Pb10TeSSe8 (space group P-1) | LAK (remark: doubtful) | electron effective mass: 0.18 mₑ
Pb3Ti2SnO9 (space group Cm) | AM05 (remark: doubtful) | electron effective mass: 1.39 mₑ